Simulation summary

| formula | symmetry | system | method | remark | result |
|---|---|---|---|---|---|
| orthorhombic Mg2CdSeS2 | Cmc2_1, no. 36 | S vacancy defect (Vac_S) | DD-RSH-CAM | further charges may be stable | transition level above valence band (+2/0) 2.42 eV; transition level below conduction band (+2/0) 1.86 eV |
| Ca2GeO4 | Pnma | interstitial Ge | r²SCAN with HSE06 band edges | further charges may be stable | transition level above valence band (+4/+2) 1.75 eV; transition level below conduction band (+4/+2) 3.71 eV; transition level above valence band (+2/+1) 3.35 eV; transition level below conduction band (+2/+1) 2.11 eV; transition level above valence band (+1/0) 3.80 eV; transition level below conduction band (+1/0) 1.66 eV |
| orthorhombic Te2SeO7 | Pmn2_1, no. 31 | interstitial H (H_i) | HSE06 | further charges may be stable | transition level above valence band (+1/-1) 2.10 eV; transition level below conduction band (+1/-1) 2.45 eV |
| Cd3BeSe4 | P-43m | interstitial Se | r²SCAN+rVV10 with HSE06 band edges | - | transition level above valence band (+1/0) 0.45 eV; transition level below conduction band (+1/0) 1.68 eV; transition level above valence band (0/-2) 1.72 eV; transition level below conduction band (0/-2) 0.40 eV |
| AgGaGeS4 | I-4 | Ag on Ga's site | HSE06 | - | transition level above valence band (+1/0) 0.47 eV; transition level below conduction band (+1/0) 2.60 eV; transition level above valence band (0/-1) 0.81 eV; transition level below conduction band (0/-1) 2.26 eV; transition level above valence band (-1/-2) 1.39 eV; transition level below conduction band (-1/-2) 1.68 eV |
| GaAlN2 | P3m1 | interstitial H | r²SCAN with HSE06 band edges | - | transition level above valence band (+1/-1) 2.75 eV; transition level below conduction band (+1/-1) 1.46 eV |
| monoclinic Bi2Te3 (bismuth(III) telluride) | C2/m, no. 12 | Bi-site Sn (Sn_Bi), 4i position, fractional coordinates 0.23, 0, 0.69 | r²SCAN+rVV10 with HSE06 band edges | - | transition level above valence band (+1/-1) 0.30 eV; transition level below conduction band (+1/-1) 0.24 eV |
| orthorhombic SrSnO3 (strontium stannate) | Cmcm, no. 63 | Sr-site La (La_Sr) | r²SCAN with HSE06 band edges | - | transition level above valence band (+1/0) 4.09 eV; transition level below conduction band (+1/0) 0.03 eV |